Within r2SCAN meta-GGA, Ru3Si2W (P4/mmm) is found to have a total DOS at the Fermi energy calculated with SOC of 0.35 per eV per atom and a spin-orbit-corrected cohesive energy E_coh of 6.33 eV atom⁻¹. Within r2SCAN+U shifted to the HSE06 gap, F6NiTl2Zn (P4/mmm) is found to have a long-wavelength limit of the optical refractive index n∞ of 1.83, a high-frequency dielectric constant of 3.35, a 589 nm refractive index of 1.87, a Δn (long-wavelength limit) of 0.002, a Δn(589 nm) of 0.003 and an Abbe's number of 34. Within r2SCAN meta-GGA, CuPd5Sc6 (Immm) is found to have an unscreened Drude plasma energy of 5.65 eV, a smallest principal Drude plasma energy ħω_p of 5.30 eV, an energy of the lowest-lying plasmon of 10.99 eV, a plasmonic figure of merit −ε′/ε″ at 633 nm of 0.90, a solar-weighted absorptance of an optically thick sample of 37 % and a fraction of daylight transmitted by a 10-nm-thick film of 59 %. AgGaSn3 (C2/m) was studied in r2SCAN meta-GGA, where its Ag 4d PDOS at EF (states/eV/Ag atom) equals 0.079, its Ga 4s PDOS at EF (states/eV/Ga atom) equals 0.078, its Ga 4p PDOS at EF (states/eV/Ga atom) equals 0.29, its Sn 5s PDOS at EF (states/eV/Sn atom) equals 0.076 and its Sn 5p PDOS at EF (states/eV/Sn atom) equals 0.33. Ca2NiRhSn4 (Amm2) was studied in r2SCAN meta-GGA, where its K0 equals 69 GPa. Within r2SCAN+rVV10, MoSe3TeW (P-6m2) is found to have a DOS effective mass md* of the conduction band of 1.3 m_0, a NC (300 K) of 3.9e+19 cm⁻³, an energy difference between the first and second conduction bands of 0.27 eV, a hole effective mass mh* of 0.94 m_0, a mh* (DOS) of 2.4 m_0 and a valence-band effective DOS at 300 K of 9.4e+19 cm⁻³. Cl14K6Tl3 (P3) was studied in HSE06 hybrid DFT, where its max. abs. magnetic moment per Tl atom (within atomic spheres) equals 0.23 μB and its max. abs. magnetic moment per Cl atom (within atomic spheres) equals 0.14 μB. Within r2SCAN+rVV10, La2PaRb2S6 (C2/m) is found to have an on-site magnetic moment m_Pa of 0.90 μB.